First-principles data

## KScSe2 (No. 166), (11-20) slab, 9.9 Å thick layer
HSE06 results
IP: 4.88 eV

## zinc-blende beryllium polonide (No. 216)
PBEsol results
compression modulus: 52 GPa

## RbLuO2 (No. 194), neutral V_Lu, relative to the pure elements, supercell of 32 atoms
r2SCAN results
energy of formation: 13.15 eV

## NaN3 (R-3m), (10-10) surface, 6.3 Å film
LAK results
IP: 5.40 eV